{"formula": "K4PdPtS4", "sg": "Cm", "xc": "AM05", "enthalpy of mixing ΔH_mix from the Cmc21 end members K2PtS2 and K2PdS2 [meV per atom]": 0.025}